Hf1 Pt2 Sc1 Sr1 (I-4m2, No. 119), (100) surface plane, 9.1 Å film; HSE06; computed band gap: 0.00 eV
Pb3 S1 Te3 Zn1 (Amm2, No. 38), (010) surface plane, 11.8 Å film; HSEsol; computed band gap: 1.58 eV
Au1 F12 Sb2 (P-1, No. 2); rev-vdW-DF2; computed band gap: 0.00 eV
As1 Rh1 Zr1 (P-62m, No. 189), (10-10) surface plane, 5.7 Å film; HSE06; computed band gap: 0.00 eV
Fe2 Ge3 Sc2 Si1 Zr2 (Cm, No. 8); HSE12s; computed band gap: 0.00 eV
Ir1 Sr2, (110)-oriented slab, about 8 Å thick, with Pt for the outermost Ir; HISS; computed band gap: 0.00 eV
MgPt8 (I4/mmm), (110) surface, 11.7 Å film; HISS; computed band gap: 0.00 eV
Ge4 Ta3 Zr2 (P21/c, No. 14), (010) surface plane, 13.9 Å film; HSE06; computed band gap: 0.00 eV
B2 C8 Cu1 N8 (C2/m, No. 12), nanosheet, 2 layers; rVV10; computed band gap: 1.02 eV
F1 Zr1 (P42/mmc, No. 131); r2SCAN; computed band gap: 0.00 eV
Ag2 Se1 (Pnma, No. 62), (010) surface plane, 9.6 Å film; rVV10; computed band gap: 0.79 eV [measured: bulk Ag2 Se1 (phase not stated): band gap 0.15 eV (298 K, direct)]
Ca2W2N5 (C2/m), (001) surface, 22.8 Å film; HSE06; computed band gap: 0.00 eV